Calculated properties

alpha-quartz silica [P3221], F_O-C_Si associate, charge state +1 | r²SCAN (remark: such values missed their lab check) | initial-state O 1s binding-energy shift from the perfect crystal (one atom 1.7 Å from the defect's centre) 3.02 eV | initial-state O 1s binding-energy shift from the perfect crystal (one atom 1.8 Å from the defect's centre, the lower in value of 2 sorts there) 3.00 eV | initial-state O 1s binding-energy shift from the perfect crystal (one atom 1.8 Å from the defect's centre, the higher in value of 2 sorts there) 3.11 eV | initial-state Si 2p binding-energy shift from the perfect crystal (one atom 2.7 Å from the defect's centre) 0.96 eV | initial-state Si 2p binding-energy shift from the perfect crystal (one atom 3.0 Å from the defect's centre) 1.64 eV | initial-state O 1s binding-energy shift from the perfect crystal (one atom 3.2 Å from the defect's centre, the lower in value of 2 sorts there) 0.80 eV